DFT results

PBEsol+DMFT predicts that AgMnS2 [R3m] has a largest persistent d-electron local moment in the paramagnet of 2.420 Bohr magnetons and a largest instantaneous d-shell moment m_inst of 2.822 Bohr magnetons. r²SCAN+D3(BJ) gives Rb2NaNF6 [Fm-3m] a heat of formation of -1.8 eV per atom.